Computed values

[PBEsol on rescaled r2SCAN geometries] Al₃Sc (Pm3̄m, no. 221), neutral missing aluminum atom, Al chemical potential set to that of the pure element (remark: not checked against measurements): formation energy E_f = 1.60 eV
[a collision-limit estimate on ωB97M-V//PBE0-D3(BJ)] gas-phase reaction Te(tBu)Cl → TeCl + tBu (remark: not checked against measurements; spin-orbit coupling is treated only roughly): upper limit of log10 k∞ (k∞ in s⁻¹) at 200 °C = -2.9, upper limit of log10 k∞ (k∞ in s⁻¹) at 300 °C = 0.9, upper limit of log10 k∞ (k∞ in s⁻¹) at 400 °C = 3.6
[B2GP-PLYP-D3(BJ)//ωB97X-D3(BJ)] the gas-phase dissociative ionization e⁻ + MoO2H → Mo(O)H + O⁺ + 2 e⁻ (remark: not checked against measurements): thermochemical threshold Eth(0 K) = 20.38 eV
[r2SCAN+rVV10] single Cu adatom on the Ru(0001) surface alloy with 25 at.% W in the outermost layer (remark: not checked against measurements; the added element's arrangement is assumed): lowest hopping diffusion barrier = 0.159 eV
[rev-vdW-DF2] β-Si3N4(0001) with 6.0 NH2 and 6.0 NH per nm², band of the skeletal bend at Mo bonded to five C and N (mixed with the skeletal bend at C bonded to Mo and O; 2 modes per cell) at the reacting site after the step Mo(CO)6 → Mo(CO)5* + CO, 1.5 nm² cell (remark: such values missed their lab check in r2SCAN+rVV10; the product may have lower forms): intensity-weighted centroid of the harmonic frequencies = 626 cm^-1
[PBEsol] rock-salt LaSb (Fm-3m), r2SCAN structure (remark: without dispersion, so weakly bound layers or chains may lie too far apart): ballistic conductance per unit area across the (001) plane = 0.0605 ×10¹⁵ S/m², ballistic conductance per unit area across the (110) plane = 0.0630 ×10¹⁵ S/m², ballistic conductance per unit area across the (111) plane = 0.0648 ×10¹⁵ S/m²
[r2SCAN ΔSCF] a-HfO₂ between two TiN(001) contacts (5.2 extra O/nm²), N atom (bonded to 5 Ti at 2.06 to 2.15 Å; 3.1 Å from the defect's centre; in the electrode's outer plane) at F on O's site (1.9 Å into the amorphous HfO2 from the electrode's outer plane) in a stack (remark: atoms' shifts narrowly missed their lab check; one small model of the interface; the stack has a lower, rebuilt form): N 1s CLS vs. the same atom with the defect absent = 0.12 eV
[LDA] aluminum- and scandium-doped Pca2_1 Hf₀.₅Zr₀.₅O₂ with the two dopants on 3.12% and 3.12% of the cation sites respectively and 1.56% of the O sites vacant for charge compensation, 0 GPa, Hf₁₅Zr₁₅AlScO₆₃ quasirandom supercell, single configuration (remark: not checked against measurements): direction-averaged optical permittivity = 5.23
[harmonic transition-state theory on rev-vdW-DF2] Al(C₂H₅)₃Cl* → Al(C₂H₅)₃* + Cl* on Al/Ir-terminated IrAl(110) (remark: this method missed its lab check on barriers; a bond is so stretched that an adsorbate may be little more than its pieces): log10 of the forward rate coefficient in s⁻¹ at 200 °C = 10.0, log10 of the forward rate coefficient in s⁻¹ at 300 °C = 10.4, log10 of the forward rate coefficient in s⁻¹ at 400 °C = 10.7, lg(k_rev/s⁻¹) at 300 °C, site-normalised, unit coverages = 6.5
[r²SCAN] InGaZnO₄ quenched into the amorphous state at 270 K ps⁻¹, 24 Zn atoms, non-defective cell, melt-quench realization 1 (remark: such values missed their lab check; a learned potential made the glass): overall mean magnitude of the ⁶⁷Zn NMR quadrupolar coupling C_Q = 24.0 MHz, magnitude of the ⁶⁷Zn quadrupole coupling constant C_Q averaged over the 21 atoms with 4 O nearest neighbors = 22.7 MHz
[ωB97M-V//ωB97X-D3(BJ)] gas-phase reaction e + WO₂I₂ → WOI₂ + O⁺ + 2e (remark: not checked against measurements): thermochemical threshold Eth(0 K) = 20.53 eV
[optB88-vdW//rev-vdW-DF2] reaction Rh(acac)(cod)* → Rh(cod)* + acac* on Rh(111) precovered with 10.2 H per nm², 1.57 nm² cell, acac: acetylacetonate, cod: 1,5-cyclooctadiene (remark: the same calculation in rev-vdW-DF2 missed its lab check on clean surfaces' barriers; any barrier to entering the layer is left out; DFT didn't follow the whole path): transition-state energy referenced to the vapor-phase reactant = -2.03 eV